Calculated properties

Crystal; Space group; System; Functional; Remark; Result
rock-salt CrN; Fm-3m; Ir substituting for Cr, 1 in 16; hybrid DFT (HSE06); not the ground state; "N(E) within ~0.4 eV of E_F 0.028 states/eV per atom; spin polarization near E_F 99.33 %; net spin magnetic moment per cell 45 μ_B; largest local spin magnetic moment μ_spin 2.672 μ_B"
β-ZrSi; Cmcm; Hf-for-Zr substitution, 1-in-12 replacement; DFT (PBEsol); -; N(E) within ~0.4 eV of E_F 0.333 states/eV per atom
TiAu2Sn; P4/mmm; neutral Sn vacancy, 32-atom simulation cell; DFT (PBEsol); -; N(E) within ~0.4 eV of E_F 0.831 states/eV per atom
Mg6In2Ga; P-62m; -; LAK; doubtful; N(E) within ~0.4 eV of E_F 0.290 states/eV per atom
ScTiCu4GaAl; P4/mmm; neutral Al vacancy, 32-atom simulation cell; EV93; -; N(E) within ~0.4 eV of E_F 0.387 states/eV per atom
corundum-type Ti2O3; -; Y-for-Ti substitution, 1-in-16 replacement; SCAN+rVV10; -; N(E) within ~0.4 eV of E_F 0.452 states/eV per atom
Ti8GaC4; C2/m; Sc-for-Ti substitution (site 2 of 2), 1-in-16 replacement; HSEsol+SOC; -; N(E) within ~0.4 eV of E_F 0.402 states/eV per atom
α′-Ag3In; Pm-3m; Ga-for-In substitution, 1-in-8 replacement; DFT-LDA; doubtful; N(E) within ~0.4 eV of E_F 0.334 states/eV per atom
NbMo3S6Se2; Pm; -; mBEEF; -; N(E) within ~0.4 eV of E_F 0.308 states/eV per atom
Nb5WC3; P3m1; Mo-for-W substitution, 1-in-4 replacement; r²SCAN+rVV10; -; N(E) within ~0.4 eV of E_F 0.393 states/eV per atom
Zr3C2; R-3m; neutral Zr vacancy (6-fold site), 35-atom simulation cell; HISS; -; N(E) within ~0.4 eV of E_F 0.433 states/eV per atom
V3S2; -; Ti-for-vanadium substitution (13-fold site) in a sheet, Ti doping level: 6.67%; HSEsol; -; N(E) within ~0.4 eV of E_F 0.476 states/eV per atom
Y5Ge6; Cmmm; Sn-for-Ge substitution (9-fold site), 1-in-18 replacement; DFT (PBEsol); -; N(E) within ~0.4 eV of E_F 0.444 states/eV per atom
Au8Ga2Sb; C2/m; -; HISS; -; N(E) within ~0.4 eV of E_F 0.233 states/eV per atom
Ca2Al7Ga; C222; -; hybrid DFT (HSE06); -; N(E) within ~0.4 eV of E_F 0.257 states/eV per atom
SnNi2Se2S; C2/m; -; DFT (PBEsol); -; "N(E) within ~0.4 eV of E_F 0.541 states/eV per atom; G_Hill 29.96 GPa; Hill-averaged Young's modulus 78.62 GPa; maximum zone-centre vibrational frequency of the computational cell 331.8 1/cm; ΔE_mix vs. P-3m1 SnNi2Se3 and P-3m1 SnNi2S3 5.992 meV per atom; Hill-averaged Poisson ratio 0.312"
SrMgZn; P-6m2; Cd-for-Zn substitution, 1-in-12 replacement; DFT (PBEsol); -; N(E) within ~0.4 eV of E_F 0.763 states/eV per atom
Ti2Cr2GaS8; Imm2; -; DFT (PBEsol); -; "N(E) within ~0.4 eV of E_F 0.345 states/eV per atom; spin polarization near E_F -43.53 %; largest local spin magnetic moment μ_spin 2.389 μ_B"
Hf5ZrN5; C2/m; neutral N vacancy (site 1 of 3), 33-atom simulation cell; HSEsol; -; N(E) within ~0.4 eV of E_F 0.319 states/eV per atom
Y8CSe3S4; R-3m; Lu substituting for Y (next to 3 S and 3 Se), 1 in 16; r²SCAN+D3(BJ)-ATM; -; N(E) within ~0.4 eV of E_F 0.329 states/eV per atom
Sr2Pt3Sn; R-3m; neutral H interstitial, 24-atom simulation cell; DFT-LDA; -; N(E) within ~0.4 eV of E_F 0.434 states/eV per atom
Zr3Te; P4/mmm; S-for-Te substitution, 1-in-8 replacement; r²SCAN+SOC; -; N(E) within ~0.4 eV of E_F 0.826 states/eV per atom
Cu2HgSnSe2Te2; C2; In-for-Sn substitution, In doping level: 25%; DFT (PBEsol); -; N(E) within ~0.4 eV of E_F 0.274 states/eV per atom
Sc2TeSe; P63/mmc; (11-20) face, film thickness 9.7 Å; SCAN+rVV10; -; N(E) within ~0.4 eV of E_F 0.659 states/eV per atom
La6RhSb2; P31m; -; DFT (PBEsol); -; N(E) within ~0.4 eV of E_F 1.172 states/eV per atom
Cr; Pm-3n; Mg substituting for Cr (12-fold site), 12.5% Mg; r²SCAN+rVV10; -; N(E) within ~0.4 eV of E_F 0.716 states/eV per atom
MnRuCoGa; F-43m; neutral antisite Ru on the Co sublattice, 32-atom simulation cell; BEEF-vdW; -; "N(E) within ~0.4 eV of E_F 0.730 states/eV per atom; spin polarization near E_F 68.92 %; net spin magnetic moment per cell 23.77 μ_B; largest local spin magnetic moment μ_spin 2.744 μ_B"
Fe4CoAl2; R-3m; neutral antisite Fe on the Co sublattice, 28-atom simulation cell; DFT (r2SCAN); -; "N(E) within ~0.4 eV of E_F 0.620 states/eV per atom; spin polarization near E_F -36.37 %; net spin magnetic moment per cell 44.1 μ_B; largest local spin magnetic moment μ_spin 2.711 μ_B"
RuRh5Al6; Immm; Ga substituting for Al (next to 6 Rh and 2 Ru), 1 in 12; HISS; -; N(E) within ~0.4 eV of E_F 0.111 states/eV per atom
1T-VSe2; -; -; r²SCAN+D3(BJ); -; "N(E) within ~0.4 eV of E_F 0.581 states/eV per atom; spin polarization near E_F 78.23 %; largest local spin magnetic moment μ_spin 1.300 μ_B"
Zr4GaSnC2; P-6m2; neutral antisite Zr on the Ga sublattice, 32-atom simulation cell; hybrid DFT (HSE06); -; N(E) within ~0.4 eV of E_F 0.355 states/eV per atom
TiTa6W5; Immm; neutral antisite Ti on the Ta sublattice (next to 1 Ti and 7 W), 24-atom simulation cell; hybrid DFT (HSE06); -; N(E) within ~0.4 eV of E_F 0.735 states/eV per atom